DFT results

When SnTiPb$_{2}$O$_{6}$ [#225] is calculated with r2SCAN+rVV10, the calculated minimum direct band gap is 3.095 eV.

We ran mTASK on AlKSe$_{2}$ [#122] (at 4 GPa) and found that its calculated minimum direct band gap is 5.172 eV.

When BiCsCl$_{6}$ [#166] is calculated with GW (G0W0 from HSE06), the calculated minimum direct band gap is 3.640 eV.

When Al$_{2}$GaP$_{3}$ [#156] (+1.6% uniaxial strain along [0001]) is calculated with HSE06, the calculated minimum direct band gap is 2.953 eV.

We ran PBEsol on Sr$_{4}$Sb$_{2}$O [#107] and found that its calculated minimum direct band gap is 0.984 eV.

When CrW$_{3}$O$_{12}$ [#107] (on the lattice of W3MoO12) is calculated with HSE06, the calculated minimum direct band gap is 0.517 eV.

We ran GW (G0W0 from r2SCAN) on MgTl$_{2}$FCl$_{3}$ [#71] and found that its calculated minimum direct band gap is 4.634 eV.

When B2SbAs [Cm] is calculated with evGW0@r2SCAN, the calculated minimum direct band gap is 1.296 eV.

We ran HSE06+D3 on Te$_{2}$Se [#160] (at 1 GPa) and found that its calculated minimum direct band gap is 0.978 eV.

We ran MS2 on GaSrSiH [#156] (+2.4% biaxial strain in the (10-10) plane, other dimensions held) and found that its calculated minimum direct band gap is 1.405 eV.

We ran rSCAN on GaIn$_{3}$S$_{4}$ [#8] (+2% biaxial strain in the (100) plane) and found that its calculated minimum direct band gap is 0.831 eV.

We ran GW (G0W0 from r2SCAN) on KOsAlH6 [P312] and found that its calculated minimum direct band gap is 4.025 eV.